Computed values

compound; symmetry; case; method; remark; result
hafnon (HfSiO4); -; Ti-La pair (Ti_Hf–La_Hf), charge +1, spin 1, about C1 symmetry, nucleus: O with 1 Si at 1.65 Å and 1 Hf at 2.08 Å, 7.05 Å from the atom with the most spin; HSE06; -; "¹⁷O isotropic hyperfine coupling constant -28.9 MHz; uniaxial hyperfine constant b of the oxygen-17 nucleus (A∥ = a + 2b) -44.3 MHz; oxygen-17 quadrupole coupling constant (QCC) -8.93 MHz; quadrupole asymmetry parameter 0.81; Voronoi spin population of the atom 0.540 electrons; local s-channel spin population (PAW-sphere projection) 0.011 electrons"
α-Al2O3; -; H-Zr pair (H_i–Zr_Al), charge +1, spin 1/2, about C1 symmetry, nucleus: O with 4 Al at 1.88 to 2.00 Å and 1 H at 2.12 Å, 2.12 Å from the atom with the most spin; PBEsol on HSE06 geometries; this charge is never the stable one; "¹⁷O isotropic hyperfine coupling constant -15.6 MHz; uniaxial hyperfine constant b of the oxygen-17 nucleus (A∥ = a + 2b) -6.38 MHz; oxygen-17 quadrupole coupling constant (QCC) 2.04 MHz; Voronoi spin population of the atom 0.037 electrons"
ferroelectric orthorhombic HfO2; -; Y-Ta pair (Y_Hf–Ta_Hf), charge -1, spin 1/2, about C1 symmetry, nucleus: O with 1 Ta at 2.05 Å and 2 Hf at 2.12 to 2.15 Å, 2.05 Å from the atom with the most spin; HSE06; the electron may be partly the host's own; "¹⁷O isotropic hyperfine coupling constant 3.70 MHz; uniaxial hyperfine constant b of the oxygen-17 nucleus (A∥ = a + 2b) -4.24 MHz; oxygen-17 quadrupole coupling constant (QCC) 2.70 MHz; quadrupole asymmetry parameter 0.22; Voronoi spin population of the atom 0.043 electrons; l = 1 component of the spin population in the atom's PAW sphere 0.006 electrons"
monoclinic ZrO2; P21/c; Al on Zr's site next to Ta on Zr's site, charge -1, spin 1/2, about C1 symmetry, nucleus: O with 1 Al at 2.08 Å, 2 Zr at 2.15 to 2.46 Å and 1 Ta at 2.23 Å, 2.23 Å from the atom with the most spin; r²SCAN on HSE06 geometries; in a test radical the isotropic part was over 25% off the all-electron value; "¹⁷O isotropic hyperfine coupling constant -3.47 MHz; uniaxial hyperfine constant b of the oxygen-17 nucleus (A∥ = a + 2b) -3.45 MHz"
MgO; Fm-3m; B on Mg's site next to interstitial H, charge +1, spin 1/2, about Cs symmetry, nucleus: O with 1 B at 1.47 Å and 4 Mg at 2.12 to 2.24 Å, 1.47 Å from the atom with the most spin; DD-PBE0 on HSE06 geometries; this charge is never the stable one; "¹⁷O isotropic hyperfine coupling constant -18.0 MHz; uniaxial hyperfine constant b of the oxygen-17 nucleus (A∥ = a + 2b) -5.35 MHz; oxygen-17 quadrupole coupling constant (QCC) -4.44 MHz; Voronoi spin population of the atom 0.029 electrons"
α-quartz GeO2; P3_121, #152; Y-Al pair (Y_Ge–Al_Ge), charge -1, spin 1/2, about C1 symmetry, nucleus: O with 1 Al at 1.72 Å and 1 Ge at 1.72 Å, 2.63 Å from the atom with the most spin; HSE06; -; "¹⁷O isotropic hyperfine coupling constant -0.34 MHz; uniaxial hyperfine constant b of the oxygen-17 nucleus (A∥ = a + 2b) -6.81 MHz; oxygen-17 quadrupole coupling constant (QCC) -6.26 MHz; quadrupole asymmetry parameter 0.27; Voronoi spin population of the atom 0.035 electrons; l = 1 component of the spin population in the atom's PAW sphere 0.033 electrons"
HfZrO4; Pc; Al on Hf's site next to Y on Hf's site, polar orthorhombic phase, Hf and Zr in alternate (001) planes, charge -1, spin 1/2, about C1 symmetry, nucleus: O with 1 Al at 1.90 Å, 1 Zr at 2.33 Å and 1 Y at 2.56 Å, with the most spin; r²SCAN on HSE06 geometries; "this charge is never the stable one; in a test radical the isotropic part was over 25% off the all-electron value"; "¹⁷O isotropic hyperfine coupling constant -88.5 MHz; uniaxial hyperfine constant b of the oxygen-17 nucleus (A∥ = a + 2b) -102 MHz"
cubic Y2O3; Ia-3, #206; H-Si pair (H_i–Si_Y), charge +1, spin 1/2, on the Y site with 6 O at a mean 2.28 Å, about C1 symmetry, nucleus: O with 1 Si at 1.66 Å and 3 Y at 2.37 to 2.68 Å, 1.66 Å from the atom with the most spin; HSE06; this charge is never the stable one; "¹⁷O isotropic hyperfine coupling constant -41.6 MHz; uniaxial hyperfine constant b of the oxygen-17 nucleus (A∥ = a + 2b) -8.27 MHz; oxygen-17 quadrupole coupling constant (QCC) -3.68 MHz; quadrupole asymmetry parameter 0.41; Voronoi spin population of the atom 0.051 electrons; local s-channel spin population (PAW-sphere projection) 0.005 electrons"
rutile TiO2; -; Os-on-Ti substitution (Os_Ti), charge -1, spin 1/2, about C2h symmetry, nucleus: O with 2 Ti at 1.87 to 1.93 Å and 1 Os at 2.06 Å, 2.06 Å from the atom with the most spin, mean of 2 alike; DD-PBE0 on HSE06 geometries; -; "¹⁷O isotropic hyperfine coupling constant -0.55 MHz; uniaxial hyperfine constant b of the oxygen-17 nucleus (A∥ = a + 2b) 0.55 MHz; oxygen-17 quadrupole coupling constant (QCC) -3.74 MHz; Voronoi spin population of the atom 0.003 electrons"
alpha-quartz SiO2; P3_221, #154; Hf-As pair (Hf_Si–As_Si), charge 0, spin 1/2, about C1 symmetry, nucleus: O with 1 As at 1.72 Å and 1 Hf at 1.97 Å, 1.72 Å from the atom with the most spin; r²SCAN on HSE06 geometries; "this charge is never the stable one; in a test radical the isotropic part was over 25% off the all-electron value"; "¹⁷O isotropic hyperfine coupling constant -8.25 MHz; uniaxial hyperfine constant b of the oxygen-17 nucleus (A∥ = a + 2b) -5.36 MHz"
zincite (ZnO); -; Na-N pair (Na_Zn–N_O), charge +2, spin 1, about C1 symmetry, nucleus: O with 4 Zn at 1.93 to 1.98 Å, 2.99 Å from the atom with the most spin; PBEsol on HSE06 geometries; -; "¹⁷O isotropic hyperfine coupling constant -3.83 MHz; uniaxial hyperfine constant b of the oxygen-17 nucleus (A∥ = a + 2b) -1.74 MHz; oxygen-17 quadrupole coupling constant (QCC) -0.58 MHz; Voronoi spin population of the atom 0.020 electrons"
β-Ga2O3; C2/m; Fe on Ga's site next to Zn on Ga's site, charge +2, spin 3, on the Ga site with 4 O at a mean 1.84 Å and the Ga site with 6 O at a mean 2.00 Å, about C1 symmetry, nucleus: O with 2 Ga at 1.90 to 2.03 Å and 1 Zn at 1.98 Å, 3.63 Å from the atom with the most spin; DD-PBE0 on HSE06 geometries; the ground state is unsure; "¹⁷O isotropic hyperfine coupling constant -13.0 MHz; uniaxial hyperfine constant b of the oxygen-17 nucleus (A∥ = a + 2b) -17.8 MHz; oxygen-17 quadrupole coupling constant (QCC) -8.84 MHz; Voronoi spin population of the atom 0.675 electrons"